ωB97M-V/SMD//B3LYP-D4 with no outer waters run on aqueous [Co(SO4)(OH)(H2O)4]⁻, octahedral, quartet, ligand bound by 1 sulfuryl O; ligand, in any protonation state: sulfate finished: Wiberg bond order from Co to the ligand's sulfuryl O = 0.17, Co–OH Wiberg bond index = 0.34, lowest Co–OH2 Wiberg bond index = 0.12, greatest Co–Ow Wiberg index among the water ligands = 0.14